Calculated properties

| Compound | Case | Method | Remark | ¹⁷O quadrupolar coupling constant C_Q [MHz] |
|---|---|---|---|---|
| a-InGaZnO$_{4}$ (cooling rate 3 K/ps) | O atom (bonded to 2 In, 1 Ga and 1 Zn; 3.90 Å from the defect) at an O vacancy holding one H (charge -1; as H on metal; the missing O was bonded to 2 In, 1 Ga and 1 Zn; nearest metals In at 1.3 Å, In at 2.1 Å, Ga at 2.3 Å, Zn at 2.7 Å and Ga at 3.4 Å) | LAK on r2SCAN geometries | such values missed their lab check; a learned potential made the glass; metals trap two of the electrons, and in HSE06 such forms are almost never as stable as charge +1 | -3.17 |